Formula & Case & Theory & Remark & Mean length of its Hf-O bonds to the surface (before the kick) [Å] & Mean length of its Hf-F bonds to the surface (before the kick) [Å] & Hf-F bond length within the group (before the kick) [Å] & Total Bader charge of the group (before the kick) [e] & Bader charge of the kicked Hf (before the kick) [e] & Mean Bader charge of the F bonded to it (before the kick) [e] \\
\hline
rearranged form of amorphous HfO2 with F, then modified (O replaced by 2 F: 1.7 per nm²) & recoil ejection of HfF from the surface, kick along the outward normal to the group HfF as a whole, which has 5 Hf-O and 2 Hf-F bonds to the surface and whose Hf lies 3.35 Å below the highest atom, 1.19 nm² cell at 0 K & r²SCAN & a learned potential made the glass & 2.37 & 2.15 & 1.91 & 2.00 & 2.69 & -0.73 \\